SnGeSb4Te8, sheet, +1.6% uniaxial strain in its plane, at right angles to a shortest lattice vector, other dimensions held by DFT (PBE) -> mean NN distance 3.004 angstrom, separation of the outermost nuclei along the surface normal 11.25 angstrom, distance from germanium to the closest atom in its first coordination shell 2.821 angstrom, d_max from Ge to its first coordination shell 2.842 angstrom